Computed values

formula, space group, case, functional, remark, result
carbon (C), "Fd-3m, cubic", "sheared along [11-2] on (111) with all other stress components relaxed to a constant 2 GPa hydrostatic tension, stress and strain in excess of their hydrostatic values", HSE06 on r2SCAN geometries, not checked against measurements, ideal shear strength (estimated at the r2SCAN peak strain) 103.1 GPa
GaN, P63mc, "wurtzite structure, in shear on (10-10) along [0001], other stresses relaxed", PBEsol, the same calculation in r2SCAN missed its lab check; in r2SCAN an instability sets in before the peak, ideal shear strength τ_max (first peak of true stress vs. strain) 25.7 GPa
AlN, P63mc, "ordered alloy with Sc on 1 of 2 Al sites, wurtzite structure, neutral AlScN2 cell of symmetry P3m1, Sc fills whole (0001) planes, in shear on (10-10) along [-12-10], other stresses relaxed", PBEsol, not checked against measurements; earlier instabilities weren't tested, ideal shear strength τ_max (first peak of true stress vs. strain) 6.73 GPa; engineering shear strain at peak shear stress 14 %; relative change in theoretical shear strength compared with the undoped material -59.9 %
silicon (Si), "Fd-3m, cubic", "ordered alloy with Se substituting for 1 of 16 Si atoms, cell formula Si15Se, SG F-43m, charge 0, shear plane (111), shear direction [11-2], other σ_ij = 0", HSE06 on r2SCAN geometries, not checked against measurements; earlier instabilities weren't tested, ideal shear strength (estimated at the r2SCAN peak strain) 7.59 GPa
GaAs, F-43m, "in shear on (001) along [110], other stresses relaxed", r2SCAN, this method missed its lab check, ideal shear strength τ_max (first peak of true stress vs. strain) 11.6 GPa; τ_ideal/G 0.195